Calculated properties

monoclinic zirconium(IV) oxide (space group P2₁/c), missing O atom paired with Zr-site Sc, charge 0, spin 1/2, on the O site with 3 Zr at a mean 2.09 Å, about C1 symmetry, nucleus: Zr with 6 O at 2.04 to 2.26 Å, with the most spin by r²SCAN on HSE06 geometries (remark: not checked against measurements) -> quadrupole interaction constant eQV_zz/h for zirconium-91 -52.1 MHz
hafnium zirconate (space group Pc), missing O atom paired with Hf-site Ta, polar orthorhombic phase, Hf and Zr in alternate (001) planes, charge 0, spin 1/2, on the O site with 2 Hf and 2 Zr at a mean 2.19 Å, about C1 symmetry, nucleus: Zr with 6 O at 2.07 to 2.36 Å, 3.27 Å from the atom with the most spin by r²SCAN on HSE06 geometries (remark: not checked against measurements) -> quadrupole interaction constant eQV_zz/h for zirconium-91 -19.6 MHz